## CaMg₆Lu in #187
BEEF-vdW results
density of states within about 0.2 eV of the Fermi energy: 0.756 states/eV per atom
shear modulus (VRH average): 13.16 GPa
Young's modulus E in the Hill approximation: 35.11 GPa
C11: 49.68 GPa
C12: 38.53 GPa
C13: 15.46 GPa

## Ti₂HfMoC₄ in #12, +0.75% biaxial strain in the (001) plane
HSE06 results
density of states within about 0.2 eV of the Fermi energy: 0.266 states/eV per atom
strain energy: 2.426 meV/atom
mean in-plane normal stress in the tension-positive convention: 4.742 GPa